first intermediate in the aqueous cleavage of the Si-N bond of SiF2-NH in the ring SiF2NH(SiH2NH)3 (a cluster model of silicon nitride) by HF with H3O⁺, 3 further explicit waters, etchant at 1 mol/L, its parts already together, associative path; at this point: adduct / B3LYP-D4/C-PCM / Si-N distance (bond to the leaving group): 1.755 Å
transition state 1 of the Si(NH2)3-NH2 + OH⁻ reaction in water (Si-N cleavage, silicon nitride cluster model), 1 further explicit water, etchant at 1 mol/L, associative path; at this point: Si-O forms / B3LYP-D4/C-PCM / Si-N distance (bond to the leaving group): 1.743 Å / magnitude of the imaginary frequency: 176 cm-1 / Si-O distance (forming bond): 2.444 Å / angle between the forming bond and the bond to the leaving group: 78 degrees
the third transition state in the aqueous cleavage of the Si-N bond of SiF3-N(CH3)SiH3 (a cluster model of SiCN) by acid hydrolysis with H3O⁺, 3 further explicit waters, etchant at 1 mol/L, associative path; at this point: H transfer / B3LYP-D4/C-PCM / Si-N distance (bond to the leaving group): 1.949 Å / magnitude of the imaginary frequency: 498 cm-1
silicon nitride cluster Si(OH)3-NHSiH3, first transition state of aqueous Si-N bond cleavage by acid hydrolysis with H3O⁺, 4 further explicit waters, etchant at 1 mol/L, associative path; at this point: Si-O forms / B3LYP-D4/C-PCM / Si-N distance (bond to the leaving group): 1.889 Å / magnitude of the imaginary frequency: 140 cm-1 / Si-O distance (forming bond): 2.331 Å / angle between the forming bond and the bond to the leaving group: 174 degrees
first intermediate on the reaction profile for Si-N bond breaking in water with H3PO4 as the etchant (SiCN represented by the SiF3-NHSi(CH3)3 cluster), 3 further explicit waters, etchant at 1 mol/L, associative path; at this point: adduct / B3LYP-D4/C-PCM / Si-N distance (bond to the leaving group): 1.696 Å / Si-O distance (new bond): 1.823 Å / angle between the new bond and the bond to the leaving group: 90 degrees
second transition structure along the aqueous pathway for NH3-facilitated Si–N scission by water in silicon nitride modeled as a SiH(OH)2-NHSiH3 cluster, 3 further explicit waters, etchant at 1 mol/L, associative path; at this point: H transfer / B3LYP-D4/C-PCM / Si-N distance (bond to the leaving group): 1.891 Å / magnitude of the imaginary frequency: 1091 cm-1
the first intermediate in the aqueous cleavage of the Si-N bond of SiF3-NHSiF3 (a cluster model of silicon nitride) by HF with H3O⁺, 3 further explicit waters, etchant at 1 mol/L, its parts already together, associative path; at this point: adduct / B3LYP-D4/C-PCM / Si-N distance (bond to the leaving group): 1.732 Å
TS1 for F⁻ cleaving the Si-N bond of Si(OH)3-NHSiH3, a Si3N4 cluster model, in water, 2 further explicit waters, etchant at 1 mol/L, associative path; at this point: Si-F forms / B3LYP-D4/C-PCM / Si-N distance (bond to the leaving group): 1.715 Å / magnitude of the imaginary frequency: 119 cm-1 / Si-F distance (forming bond): 2.232 Å / angle between the forming bond and the bond to the leaving group: 80 degrees
first transition state for Si-N bond cleavage in the silicon nitride cluster model Si(NH2)3-NH2 by HF in water, 4 further explicit waters, etchant at 1 mol/L, associative path; at this point: Si-F forms / B3LYP-D4/C-PCM / Si-N distance (bond to the leaving group): 1.864 Å / magnitude of the imaginary frequency: 151 cm-1 / Si-F distance (forming bond): 2.293 Å / angle between the forming bond and the bond to the leaving group: 76 degrees
the second transition state in the aqueous cleavage of the Si-N bond of Si(CH3)2(NH2)-NHSiH3 (a cluster model of SiCN) by H2PO4⁻, 3 further explicit waters, etchant at 1 mol/L, associative path; at this point: H transfer / B3LYP-D4/C-PCM / Si-N distance (bond to the leaving group): 1.914 Å / magnitude of the imaginary frequency: 609 cm-1
second transition state in the aqueous cleavage of the Si-N bond of Si(OPO(OH)2)(OH)2-NHSiH3 (a cluster model of nitride in phosphoric acid) by water (helped by NH3), 3 further explicit waters, etchant at 1 mol/L, associative path; at this point: Si-N breaks / B3LYP-D4/C-PCM / Si-N distance (bond to the leaving group): 2.662 Å / magnitude of the imaginary frequency: 76 cm-1
transition state 1 of the Si(OH)3-NH2 + HF2⁻ reaction in water (Si-N cleavage, silicon nitride cluster model), 6 further explicit waters, etchant at 1 mol/L, associative path; at this point: Si-F forms / B3LYP-D4/C-PCM / Si-N distance (bond to the leaving group): 1.854 Å / magnitude of the imaginary frequency: 114 cm-1 / Si-F distance (forming bond): 2.453 Å / angle between the forming bond and the bond to the leaving group: 172 degrees
third transition structure of acid hydrolysis by H3O⁺ of the Si-N bond of Si(NH2)3-NH2 (silicon nitride cluster model) in water, 4 further explicit waters, etchant at 1 mol/L, associative path; at this point: 2 H transfers / B3LYP-D4/C-PCM / Si-N distance (bond to the leaving group): 1.724 Å / magnitude of the imaginary frequency: 721 cm-1
transition state of the gas-phase ligand exchange Ti(N(CH3)2)4 + SiH(CH3)3 → TiH(N(CH3)2)3 + Si(CH3)3(N(CH3)2), singlet path / ωB97X-D3(BJ) / Si-N distance (forming bond): 2.14 Å / Si-N Mayer bond order (forming bond): 0.41
gas-phase reaction Hf(MeCp)2(CH3)2 + cyclo[NHSiH2NHSiH2] → Hf(NHSiH2NHSiH2CH3)(MeCp)2(CH3), second reactant: a molecular model of a silazane ring of two Si; surface modeled: silicon nitride / ωB97X-D3(BJ) (remark: a structure keeps a stray imaginary mode) / Si-N distance (reacting bond in the second reactant): 1.73 Å / Si-N Mayer bond order (reacting bond in the second reactant): 1.05 / Hirshfeld charge on the Si at the reaction site in the second reactant: 0.42 e
third intermediate, NH3-assisted aqueous hydrolysis of Si-N in Si(NHSiH3)(NH2)2-NHSiH3 (Si₃N₄ cluster), 3 further explicit waters, etchant at 1 mol/L, associative path; at this point: adduct / B3LYP-D4/C-PCM / Si-N distance (bond to the leaving group): 2.036 Å / Si-O distance (new bond): 1.604 Å / angle between the new bond and the bond to the leaving group: 92 degrees
second intermediate in the aqueous cleavage of the Si-N bond of Si(NHSiH3)(NH2)2-NHSiH3 (a cluster model of silicon nitride) by OH⁻ with N(CH3)4⁺, 3 further explicit waters, etchant at 1 mol/L, its parts already together, associative path; at this point: adduct / B3LYP-D4/C-PCM / Si-N distance (bond to the leaving group): 1.751 Å / Si-O distance (new bond): 1.753 Å / angle between the new bond and the bond to the leaving group: 95 degrees
the first transition state in the aqueous cleavage of the Si-N bond of Si(SiH3)3-NHSiH3 (a cluster model of silicon-rich nitride) by HF2⁻, 3 further explicit waters, etchant at 1 mol/L, associative path; at this point: Si-F forms and H transfer / B3LYP-D4/C-PCM / Si-N distance (bond to the leaving group): 1.905 Å / magnitude of the imaginary frequency: 414 cm-1 / Si-F distance (forming bond): 2.172 Å / angle between the forming bond and the bond to the leaving group: 178 degrees
fourth transition state in the aqueous cleavage of the Si-N bond of SiF3-NHSiH3 (a cluster model of silicon nitride) by acid hydrolysis with H3O⁺, 2 further explicit waters, etchant at 1 mol/L, associative path; at this point: Si-O breaks and H transfer / B3LYP-D4/C-PCM / Si-N distance (bond to the leaving group): 1.923 Å / magnitude of the imaginary frequency: 42 cm-1
TS1 of the acid hydrolysis, with H3O⁺ in aqueous solution, of the Si-N bond linking SiF3 and NHSi(CH3)3 in a SiCN cluster model, 3 further explicit waters, etchant at 1 mol/L, associative path; at this point: Si-O forms / B3LYP-D4/C-PCM / Si-N distance (bond to the leaving group): 1.701 Å / magnitude of the imaginary frequency: 130 cm-1 / Si-O distance (forming bond): 2.295 Å / angle between the forming bond and the bond to the leaving group: 82 degrees
third transition state in the aqueous cleavage of the Si-N bond of Si(NH2)F2-N(SiH3)2 (a cluster model of silicon nitride) by F⁻ with NH4⁺, 3 further explicit waters, etchant at 1 mol/L, its parts already together, associative path; at this point: Si-O forms and H transfer / B3LYP-D4/C-PCM / Si-N distance (bond to the leaving group): 1.730 Å / magnitude of the imaginary frequency: 77 cm-1 / Si-O distance (forming bond): 2.958 Å / angle between the forming bond and the bond to the leaving group: 174 degrees
the first transition state in the aqueous cleavage of the Si-N bond of SiF3-N(CH3)SiH3 (a cluster model of SiCN) by HF, 3 further explicit waters, etchant at 1 mol/L, associative path; at this point: Si-F forms and H transfer / B3LYP-D4/C-PCM / Si-N distance (bond to the leaving group): 1.682 Å / magnitude of the imaginary frequency: 159 cm-1 / Si-F distance (forming bond): 2.424 Å / angle between the forming bond and the bond to the leaving group: 81 degrees
the second intermediate in the aqueous cleavage of the Si-N bond of SiF3-NHSiF3 (a cluster model of silicon nitride) by acid hydrolysis with H3O⁺, 3 further explicit waters, etchant at 1 mol/L, associative path; at this point: adduct / B3LYP-D4/C-PCM / Si-N distance (bond to the leaving group): 1.733 Å / Si-O distance (new bond): 1.684 Å / angle between the new bond and the bond to the leaving group: 123 degrees
the second intermediate in the aqueous cleavage of the Si-N bond of Si(OSi(OH)3)(OH)2-NHSiH3 (a cluster model of nitride with silica on it) by F⁻ with NH4⁺, 3 further explicit waters, etchant at 1 mol/L, its parts already together, associative path; at this point: adduct / B3LYP-D4/C-PCM / Si-N distance (bond to the leaving group): 1.971 Å / Si-F distance (new bond): 1.734 Å / angle between the new bond and the bond to the leaving group: 177 degrees
third transition state in the aqueous cleavage of the Si-N bond of Si(NHSiH3)F2-NHSiH3 (a cluster model of silicon nitride) by HO2⁻ (keeping its O-O bond), 3 further explicit waters, etchant at 1 mol/L, associative path; at this point: Si-N breaks / B3LYP-D4/C-PCM / Si-N distance (bond to the leaving group): 2.476 Å / magnitude of the imaginary frequency: 150 cm-1
the fourth intermediate in the aqueous cleavage of the Si-N bond of SiF3-NHSiH3 (a cluster model of silicon nitride) by HF2⁻ with NH4⁺, 3 further explicit waters, etchant at 1 mol/L, its parts already together, associative path; at this point: adduct / B3LYP-D4/C-PCM / Si-N distance (bond to the leaving group): 1.970 Å / Si-O distance (new bond): 1.772 Å / angle between the new bond and the bond to the leaving group: 89 degrees
first intermediate in the aqueous cleavage of the Si-N bond of Si(OSiH3)(NH2)2-NHSiH3 (a cluster model of silicon oxynitride) by water (helped by NH3), 3 further explicit waters, etchant at 1 mol/L, associative path; at this point: adduct / B3LYP-D4/C-PCM / Si-N distance (bond to the leaving group): 1.739 Å
fourth intermediate in the aqueous cleavage of the Si-N bond of SiF3-NHSiH3 (a cluster model of silicon nitride) by H3PO4, 4 further explicit waters, etchant at 1 mol/L, associative path; at this point: adduct / B3LYP-D4/C-PCM / Si-N distance (bond to the leaving group): 1.962 Å
first intermediate in the aqueous cleavage of the Si-N bond of Si(NH2)(OH)2-N(SiH3)2 (a cluster model of silicon nitride) by HF with HCl, 3 further explicit waters, etchant at 1 mol/L, its parts already together, associative path; at this point: adduct / B3LYP-D4/C-PCM / Si-N distance (bond to the leaving group): 1.744 Å / Si-F distance (new bond): 1.723 Å / angle between the new bond and the bond to the leaving group: 93 degrees
TS2 structure for aqueous-phase Si–N scission of SiF3-N(CH3)SiH3 (a molecular model of SiCN) by the HF2⁻ anion, 3 further explicit waters, etchant at 1 mol/L, associative path; at this point: H transfer / B3LYP-D4/C-PCM / Si-N distance (bond to the leaving group): 1.804 Å / magnitude of the imaginary frequency: 458 cm-1
second transition state in the aqueous cleavage of the Si-N bond of Si(NH2)F2-N(SiH3)2 (a silicon nitride cluster model) by HF with HCl, 3 further explicit waters, etchant at 1 mol/L, its parts already together, associative path; at this point: Si-O forms and H transfer / B3LYP-D4/C-PCM / Si-N distance (bond to the leaving group): 1.776 Å / magnitude of the imaginary frequency: 333 cm-1 / Si-O distance (forming bond): 2.123 Å / angle between the forming bond and the bond to the leaving group: 177 degrees
the intermediate in the aqueous cleavage of the Si-N bond of Si(OH)3-N(CH3)SiH3 (a cluster model of SiCN) by HF with H3O⁺, 3 further explicit waters, etchant at 1 mol/L, its parts already together, associative path; at this point: adduct / B3LYP-D4/C-PCM / Si-N distance (bond to the leaving group): 1.981 Å / Si-F distance (new bond): 1.704 Å / angle between the new bond and the bond to the leaving group: 178 degrees